tetragonal La₂Pd₄Al₃Si (No. 115) / r²SCAN / average atomic basin volume of lanthanum from Bader analysis: 21.8 Å³ / average atomic basin volume of palladium from Bader analysis: 26.0 Å³ / average atomic basin volume of aluminum from Bader analysis: 9.7 Å³ / average atomic basin volume of silicon from Bader analysis: 17.1 Å³
tetragonal AuZnAl₄ (No. 123) / r²SCAN / average atomic basin volume of gold from Bader analysis: 38.7 Å³ / average atomic basin volume of zinc from Bader analysis: 28.5 Å³ / average atomic basin volume of aluminum from Bader analysis: 9.7 Å³
CsAu(SeO4)2 (C2/m) / r²SCAN / average atomic basin volume of cesium from Bader analysis: 36.3 Å³ / average atomic basin volume of gold from Bader analysis: 18.1 Å³ / average atomic basin volume of selenium from Bader analysis: 8.2 Å³ / average atomic basin volume of oxygen from Bader analysis: 16.0 Å³
orthorhombic HfNbSi₂ (No. 26) / r²SCAN / average atomic basin volume of hafnium from Bader analysis: 13.8 Å³ / average atomic basin volume of niobium from Bader analysis: 15.6 Å³ / average atomic basin volume of silicon from Bader analysis: 17.5 Å³
monoclinic Ca₂Pd₃Al₉ (No. 15) / r²SCAN / average atomic basin volume of calcium from Bader analysis: 13.2 Å³ / average atomic basin volume of palladium from Bader analysis: 32.7 Å³ / average atomic basin volume of aluminum from Bader analysis: 12.8 Å³
Cs6TlSb3 (P21/m) / r2SCAN+rVV10 / average atomic basin volume of cesium from Bader analysis: 41.1 Å³ / average atomic basin volume of thallium from Bader analysis: 35.1 Å³ / average atomic basin volume of antimony from Bader analysis: 57.8 Å³
monoclinic Ce₃CCl₅ (No. 15) / r2SCAN+U / average atomic basin volume of cerium from Bader analysis: 21.4 Å³ / average atomic basin volume of carbon from Bader analysis: 21.3 Å³ / average atomic basin volume of chlorine from Bader analysis: 31.0 Å³
orthorhombic Sc₂ZrSe (No. 63) / r²SCAN / average atomic basin volume of scandium from Bader analysis: 13.9 Å³ / average atomic basin volume of zirconium from Bader analysis: 29.5 Å³ / average atomic basin volume of selenium from Bader analysis: 25.8 Å³